Computed values

Formula	Symmetry	Case	Method	Remark	Result
RuF₆⁻(g) → RuF₅(g) + F⁻(g)	-	-	ωB97M-V//ωB97X-D3(BJ)	not checked against measurements; far from the other functionals	energy of dissociation at 0 K 5.18 eV
slab model of the orthorhombic Pca21 ZrO₂ (100) surface (free-standing, 6 cation layers)	-	top and bottom surfaces each with 1 adsorbed H₂O per 26 Å² cell, polar direction c	one-shot HSE06 on r2SCAN+rVV10 orbitals and geometries	this method missed its lab check; sensitive to the arrangement of H; the k-mesh can miss a band edge	IP (bulk VBM, average of both sides) 7.92 eV
Al₀.₆₇Sc₀.₃₃N (wurtzite), Si content 18.8% of cation sites, compensating cation vacancies 6.25% of cation sites	-	fully relaxed Al₂₀Sc₁₆Si₉N₄₈ supercell, one special quasi-random structure	HSE	-	longitudinal acoustic velocity along c (open circuit) 8.49 km/s
dissociation of cyclic CH(SiCl₃)CHCHCHCH* into (Cp)* + SiCl₃* on Ni/Si-terminated NiSi(111)	-	-	r2SCAN+rVV10//rev-vdW-DF2	not checked against measurements	reaction energy E_rxn, non-interacting separate adsorbates -0.78 eV
CNH₂ adsorbate on W(110)	-	-	optB88-vdW//rev-vdW-DF2	the same calculation in rev-vdW-DF2 missed its lab check	formation energy relative to CH₄(g), NH₃(g) and H₂(g) 0.27 eV
the gas-phase reaction ReBr2 → ReBr + Br	-	-	a collision-limit estimate on PBE0-D3(BJ)	not checked against measurements; a ground state's spin is unsure	log10 of an upper bound on the high-pressure rate constant in s⁻¹ at 200 °C -30.0; log10 of an upper bound on the high-pressure rate constant in s⁻¹ at 300 °C -21.9; log10 of an upper bound on the high-pressure rate constant in s⁻¹ at 400 °C -16.2
clean m-HfO₂(1̄11)	-	etch step ClF3(g) → ClF (on 1 O) + 2 F (each on 1 Hf) (ClF3 breaking its Cl-F bond), 1.31 nm^2 surface supercell	r2SCAN+rVV10	not checked against measurements	E_ads before reaction (negative = bound) -1.28 eV; reaction energy ΔE_r from the isolated reactants to the product -3.93 eV
WC-type TaN	-	Hf_{Ta} center	r²SCAN	a doubtful electronic state; not checked against measurements	relaxation volume 2.4 Å³; biaxial strain coefficient of the formation energy, (001) plane, tensile strain positive -97 meV/%; strain derivative of the defect formation energy under uniaxial tension along [100] -34 meV/%
the gas-phase reaction Sc(vinyl)3 → ScH(vinyl)2 + C2H2	-	-	PBE0-D3(BJ)	-	absolute value of the TS imaginary frequency 369 cm-1; TS C-H bond distance (cleaving bond) 2.082 Å; TS Sc-C bond distance (cleaving bond) 2.426 Å; d(Sc-H) of the forming bond in the transition state 1.862 Å
aqueous half-reaction [VCl(H2O)5]²⁺ + e⁻ ⇌ [VCl(H2O)5]⁺	-	-	r2SCAN-D4/SMD//B3LYP-D4 with 12 explicit outer waters	the method's mean absolute error on like measurements is 0.30 V	standard reduction potential E° versus the standard hydrogen electrode -0.34 V
the gas-phase addition Ta((CH3)3CN)(N(CH3)2)3 + H2 → TaH((CH3)3CNH)(N(CH3)2)3	-	-	ωB97X-D3(BJ)	-	net atomic charge of Ta in the product from Hirshfeld population analysis 0.65 e
clean α-Al₂O₃(0001) surface	-	Cl atom (bonded to O of the surface) of reacted Cl2 (split into Cl (on O) and Cl (on Al)), adsorption density 0.73 nm⁻²	r2SCAN ΔSCF on r2SCAN+rVV10 geometries	its lab check passed, but had no case like this; other products may be lower; less sure, as electrons probably drifted into a level that the hole pulls down	chlorine 2p3/2 ionisation energy referred to the adsorbate-free surface's vacuum level after calibration against a single measured line 205.30 eV
hydroxylated bixbyite In2O3(111), with 3.4 bridging OH per nm², after adsorbing 4.5 HF per nm²	-	removal of one surface atom as H2O(g), 1.78 nm² cell	RPBE//r2SCAN+rVV10	not checked against measurements; a rebuilt layer, which a real surface needn't reach; an upper bound	removal energy at the easiest site found, with any ligands taken from the surface 0.58 eV
reaction Ir(C2H4)2(Cp)* + H* → Ir(C2H4)2* + CpH* on Si-terminated IrSi(011) (axes b < a < c)	-	-	harmonic transition-state theory on optB88-vdW//rev-vdW-DF2	the same calculation in rev-vdW-DF2 missed its lab check on barriers; an adsorbed state has a lower form, perhaps behind a barrier; the path may rise further; only an estimate, as no saddle converged	log10 of the forward rate constant in s⁻¹ at 200 °C, per site at unit coverages 2.6; log10 of the forward rate constant in s⁻¹ at 300 °C, per site at unit coverages 4.6; log10 of the forward rate constant in s⁻¹ at 400 °C, per site at unit coverages 6.0
gaseous FeI	-	name: iron monoiodide	ωB97M-V//ωB97X-D3(BJ)	not checked against measurements; a ground state's spin is unsure	IP_vert 7.62 eV; adiabatic ionization energy (AIE) 7.52 eV; EA (adiabatic) 1.91 eV
Al(CH₃)₂Cl···CH₃OH precursor complex on the gas-phase protolysis pathway to Al(CH₃O)(CH₃)₂ + HCl	-	spin-zero state	ωB97X-D3(BJ)	-	entropy minus the summed entropies of the isolated reactants, all at 1 bar and 298 K -158.6 J/(mol K); Hirshfeld partial charge summed over the first reactant's atoms -0.29 e
an O vacancy with added S near the interface of amorphous HfO2 on amorphous In3GaZn2O8	-	0.5 Å into the amorphous In3GaZn2O8 from interface 1	HSE	one site in one model; a metastable level; the glass itself may hold the carrier; this method missed its lab check	+2/+1 CTL referenced to the VBM of amorphous In₃GaZn₂O₈ 1.96 eV; +1/0 CTL referenced to the VBM of amorphous In₃GaZn₂O₈ 0.45 eV
ZnInGaO₄	R3m	Sn_{In} center, modeled as ordered, q = +1 defects at 1E20/cm³, no phonon scattering by electrons or holes	HSE06 (partly with r2SCAN force constants) + T-matrix and Boltzmann transport	the same calculation in r2SCAN missed its lab check on dopants that give free carriers; the defect's scattering is probably a little low; the real, disordered material conducts heat much less well	average inverse relaxation time for phonon-defect scattering at 0.5 THz (force-constant change ΔK only) 0.0025 ns⁻¹; average inverse relaxation time for phonon-defect scattering at 1 THz (force-constant change ΔK only) 0.035 ns⁻¹; average inverse relaxation time for phonon-defect scattering at 1.5 THz (force-constant change ΔK only) 0.15 ns⁻¹; average inverse relaxation time for phonon-defect scattering at 2 THz (force-constant change ΔK only) 0.44 ns⁻¹; average inverse relaxation time for phonon-defect scattering at 3 THz (force-constant change ΔK only) 34 ns⁻¹; average inverse relaxation time for phonon-defect scattering at 4 THz (force-constant change ΔK only) 13 ns⁻¹
the gas-phase dissociative electron attachment e⁻ + tBuF → CH3CFCH3⁻ + CH3	-	parent molecule: tert-butyl fluoride	PBE0-D3(BJ)//ωB97X-D3(BJ)	not checked against measurements	reaction threshold energy from thermochemistry at 0 K 3.68 eV
an isolated pair of neutral As and Mo atoms	-	lowest electronic state found, relative to the separate atoms	scalar-relativistic PBE0	not checked against measurements	V(r = 2.2 Å) -2.374 eV
clean Ni(111) surface with adsorbed C6H5NH2	-	molecular adsorbate, areal density 1.20 nm⁻²	r2SCAN+rVV10	-	slab deformation energy 0.26 eV; deformation energy of the adsorbate 1.01 eV; adsorbate-surface interaction energy E_int at the adsorbed geometry -3.50 eV; nonlocal correlation contribution to the adsorption energy (dispersion) -0.80 eV
O-precovered Ru(0001) (0.25 ML, hcp sites, 2×2)	-	C atom (in C14H17Ru; bonded to H, 2 C and Ru, and to Ru of the surface) of the adsorbed product of the step Ru(EtCp)2 → C14H17Ru* + H* (Ru(EtCp)2 dissociates at a C-H bond of an ethyl's CH3), adsorption density 0.99 nm⁻²	r2SCAN ΔSCF on r2SCAN+rVV10 geometries	its lab check passed, but had no case like this; the product may have lower forms	E_B(C 1s) (E_F = 0, calibrated to one experimental line) 284.42 eV
reaction [In(H₂O)₆]³⁺ + C₂H₂N₃⁻ ⇌ [In(C₂H₃N₃)(OH)(H₂O)₄]²⁺ + H₂O in aqueous solution	-	ligand, in any protonation state: 1,2,4-triazole	ωB97M-V/SMD//B3LYP-D4 with no outer waters	this method missed its lab check; the method's mean absolute error on like measurements is 8.1 log units	decadic logarithm of the complexation constant at 25 °C 16.5; standard Gibbs free energy of reaction at 25 °C -94.2 kJ mol⁻¹
the aqueous cleavage of the Si-N bond of SiH-NH at a corner of the cage Si4(NH)6, whose other corners bear H (a cluster model of silicon nitride) by HF2⁻	-	3 further explicit waters, etchant at 1 mol/L, associative path	r2SCAN-D4/SMD//B3LYP-D4	this method missed its lab check; in ωB97M-V/SMD it lies below a neighboring minimum, so is no barrier from that side	relative free energy of TS2 at 25 °C (Si-N cleavage, separated reactants taken as zero) -40.2 kJ mol⁻¹